Computed values

Task: estimate the r²SCAN with HSE06 band edges result for the Si(111)/Ti$_5$Si$_3$ interface, with Sb segregation (remark: this method failed its lab check).
Answer: Schottky barrier Φ$_n$ 0.47 eV and Schottky barrier Φ$_p$ 0.65 eV

Task: estimate the r²SCAN result for the a-Al$_2$O$_3$–crystalline Hf$_3$TiC$_4$ interface, interfacial oxygen 7 nm⁻² (remark: a learned potential made the glass; this method failed its lab check).
Answer: effective gate work function φ$_m$,eff 4.306 eV

Task: estimate the r²SCAN+rVV10 result for the Pb-ended PbTiO$_3$(100) (tetragonal perovskite type)–Zn(0001) interface (remark: this method failed its lab check).
Answer: separation work 0.66 J m⁻², work of adhesion W$_{ad}$ (at most 2γ_metal) 0.66 J m⁻² and contact angle θ 82 deg

Task: estimate the r²SCAN+rVV10 result for Ge$_2$ON$_2$(100)/SiO$_2$(101) (I$\bar{4}$2d).
Answer: shortest film–substrate distance 1.63 Å

Task: estimate the r²SCAN result for the a-ZrO$_2$–crystalline Zr$_3$HfN$_4$ interface, interfacial oxygen 2 nm⁻² (remark: a learned potential made the glass; this method failed its lab check).
Answer: effective gate work function φ$_m$,eff 3.599 eV

Q: What does r²SCAN+rVV10 give for P6/mmm NbAu2(10-10) on I41/amd TbPO4(100)?
A: The shortest film–substrate distance is 2.14 Å and the interface dipole is 0.54 eV.

Task: estimate the r²SCAN result for Se substituting for As at the Pd(001)/GaAs(001) interface (impurity sheet density 1.56×10¹⁴ cm⁻²) (remark: a lone dopant may differ; an idealized interface; this method failed its lab check on Si and Ge).
Answer: n-type SBH modulation by the interfacial dopant, relative to the undoped contact -0.16 eV

Q: What does r²SCAN give for the a-Hf$_{0.6}$Ca$_{0.4}$O$_{1.37}$N$_{0.15}$/4H-SiC interface (remark: a learned potential made the glass)?
A: The density ρ of the insulating film is 6.689 g/cm³ and the insulator ε$_∞$ is 3.858.

Q: What does r²SCAN with HSE06 band edges give for the a-SiO$_2$–AlHf interface (remark: a learned potential made the glass; doubtful)?
A: The Schottky barrier Φ$_p$ is 5.301 eV.

Q: What does r²SCAN+rVV10 give for MgGeAs$_2$(100)/Ge(100), coincidence cell 2?
A: The ideal work of adhesion is 1.45 J m⁻², the shortest cross-interface distance d$_{min}$ is 2.46 Å and the interface dipole is 0.22 eV.

Task: estimate the a dielectric-dependent hybrid + spin-orbit coupling result for a β-AlGaO$_3$/β-Al$_{0.75}$Ga$_{1.25}$O$_3$ heterostructure, pseudomorphic on β-AlGaO$_3$(001).
Answer: conduction band lineup (second layer measured from the first layer) -0.281 eV, calculated band gap of the first layer 6.349 eV and calculated band gap of the second layer 5.994 eV

Q: What does r²SCAN+rVV10 with HSE06 band edges give for Fd-3m La2Zr2O7(110) on Immm RbO(011)?
A: The valence band lineup (film measured from the substrate) is -2.32 eV and the conduction band lineup (film measured from the substrate) is -0.27 eV.

Q: What does HSE06 + spin-orbit coupling give for an In$_{0.875}$Ga$_{0.125}$As$_{0.1875}$P$_{0.8125}$/InP heterostructure, pseudomorphic on InP(001)?
A: The conduction band lineup (second layer measured from the first layer) is 0.081 eV, the valence band lineup (first layer measured from the second layer) is 0.118 eV, the calculated band gap of the first layer is 1.185 eV and the calculated band gap of the second layer is 1.384 eV.

Task: estimate the r²SCAN+rVV10 result for Si(100)/Pb$_2$ZrTiO$_6$(100) [perovskite (110)].
Answer: shortest film–substrate distance 1.65 Å

Task: estimate the r²SCAN+rVV10 with HSE06 band edges result for the V(110)/ML GeS junction (remark: the sheet didn't stay whole; this method failed a lab check: a barrier's change between two contacts, against spectra).
Answer: Schottky barrier Φ$_n$ 1.201 eV and Schottky barrier Φ$_p$ 1.198 eV

Q: What does r²SCAN give for the AlGaSb$_2$(001)/Sb interface?
A: The γ$_{int}$ is 0.69 J m⁻².